| Formula | Space group | Case | Theory | Remark | Result |
|---|---|---|---|---|---|
| WMoTe4 | P-6m2, no. 187 | Va_W^{0} center, 24 atoms/cell | DFT (LDA) | - | calculated gap between filled and empty levels 0.000 eV |
| Ge15Si | Pm | neutral Ge vacancy (site 15 of 15), 32-atom cell | GFN1-xTB (tight binding) | - | calculated gap between filled and empty levels 0.000 eV |
| BiSb3Te6 | Cm, no. 8 | - | PBE+D3(BJ) | - | calculated gap between filled and empty levels 0.040 eV |
| Ga5BP6 | P3m1 | neutral Ga-on-P antisite (site 3 of 6), 36-atom cell | DFT-r2SCAN | - | calculated gap between filled and empty levels 0.000 eV |
| Mo4S4Se3Te | P3m1, no. 156 | Ta_Mo center (site 1 of 4), 1/12 substitution | PBE+D3(BJ) | - | calculated gap between filled and empty levels 0.000 eV |
| InAs | - | In_i^{0} center, 32 atoms/cell | DFT-PBEsol | - | calculated gap between filled and empty levels 0.000 eV |
| Sn3Se2Te | P-3m1, no. 164 | Sn_Te^{0} center, 24 atoms/cell | DFT-PBEsol | - | calculated gap between filled and empty levels 0.000 eV |
| SiGe7 | Amm2, no. 38 | B_Ge center (site 2 of 5), 1/28 substitution | DFT-PBE | - | calculated gap between filled and empty levels 0.000 eV |
| InGa2Al2As5 | Cm | neutral Al vacancy (site 1 of 2), 30-atom cell | PBEsol+D3(BJ) | doubtful: the moment doesn't fit the electron count, so bands are partly filled on this k-mesh | calculated gap between filled and empty levels 0.000 eV |
| orthorhombic LiGaSe2 | - | Sb_Se center (site 1 of 2), 1/16 substitution | HSE06@PBE | - | calculated gap between filled and empty levels 1.284 eV; net spin moment of the cell 1 μB; largest spin moment on one atom 0.275 μB |
| MnZnSe2 | R3m | Cr substituting for Mn (site 2 of 2), 12.5% Cr | DFT-PBE | - | calculated gap between filled and empty levels 0.000 eV |
| GeSb2Te4 | R3m, no. 160 | As_Te center (next to 3 Sb), 1/16 substitution | DFT (LDA) | - | calculated gap between filled and empty levels 0.000 eV |
| Mn2V2O7 | C2/m, no. 12 | - | DFT-r2SCAN | - | calculated gap between filled and empty levels 0.157 eV |
| Ga6PAs5 | P3m1, no. 156 | Si_Ga center (site 4 of 6), 1/18 substitution | DFT-HSE06 | - | calculated gap between filled and empty levels 0.000 eV |
| MoSSe | P-6m2, no. 187 | Sb_Se center (site 2 of 2), 1/12 substitution | r2SCAN+D3(BJ) | - | calculated gap between filled and empty levels 0.000 eV |
| Si2GeSn | R3m, no. 160 | Al_Si center (next to 1 Ge and 3 Sn), 1/14 substitution | DFT-PBEsol | - | calculated gap between filled and empty levels 0.000 eV |